Simulation summary

DFT-PBEsol run on hexagonal InSnSb [P6_3mc] finished: K0 = 40 GPa